First-principles data

Mg6Zn2Ga (Immm) / DFT-r2SCAN / colour parameter L*: 93 / color coordinate a*: 0.00 / CIELAB b*: 0.00 / CIELAB chroma C*: 0.00
Ca3PdSn5 (P-62m, #189) / DFT-r2SCAN / colour parameter L*: 79 / color coordinate a*: 0.00 / CIELAB b*: -1 / CIELAB chroma C*: 1
Li3Sc2HfS6 (C2/m, #12) / DFT-r2SCAN / colour parameter L*: 50 / color coordinate a*: 0.00 / CIELAB b*: -10 / CIELAB chroma C*: 10
Sc3Cu2Ga9 (Immm, #71) / DFT-r2SCAN / colour parameter L*: 82 / color coordinate a*: 1 / CIELAB b*: 3 / CIELAB chroma C*: 3
Y2Pt4GaAl (P-3m1, #164) / DFT-r2SCAN / colour parameter L*: 75 / color coordinate a*: 5 / CIELAB b*: 5 / CIELAB chroma C*: 7
LaYNiIr (Amm2, #38) / DFT-r2SCAN / colour parameter L*: 80 / color coordinate a*: -1 / CIELAB b*: 2 / CIELAB chroma C*: 2
AcNiZn (P-6m2, #187) / DFT-r2SCAN / colour parameter L*: 84 / color coordinate a*: 3 / CIELAB b*: -3 / CIELAB chroma C*: 4
Y2AgGa (Amm2, #38) / DFT-r2SCAN / colour parameter L*: 78 / color coordinate a*: -2 / CIELAB b*: 15 / CIELAB chroma C*: 15
MgZr2Pd9 (P4/mmm) / DFT-r2SCAN / colour parameter L*: 83 / color coordinate a*: -3 / CIELAB b*: 1 / CIELAB chroma C*: 3
strontium digallide (Imma, #74) / DFT-r2SCAN / colour parameter L*: 81 / color coordinate a*: -3 / CIELAB b*: -4 / CIELAB chroma C*: 5
Ca2MgSi2 (C2/m, #12) / DFT-r2SCAN / colour parameter L*: 74 / color coordinate a*: 0.00 / CIELAB b*: -4 / CIELAB chroma C*: 4
RbPtPb (C2/m, #12) / DFT-r2SCAN / colour parameter L*: 71 / color coordinate a*: 2 / CIELAB b*: -4 / CIELAB chroma C*: 4
ZrTaP (Pnma, #62) / DFT-r2SCAN / colour parameter L*: 79 / color coordinate a*: -1 / CIELAB b*: 3 / CIELAB chroma C*: 3
Hf2Pd3Cu4 (C2/m, #12) / DFT-r2SCAN / colour parameter L*: 75 / color coordinate a*: 0.00 / CIELAB b*: -2 / CIELAB chroma C*: 2
Sm-123 (SmBCO) / DFT-r2SCAN / colour parameter L*: 51 / color coordinate a*: 4 / CIELAB b*: -1 / CIELAB chroma C*: 5
Sc2CAs (P63/mmc, #194) / DFT-r2SCAN / colour parameter L*: 75 / color coordinate a*: -4 / CIELAB b*: -2 / CIELAB chroma C*: 4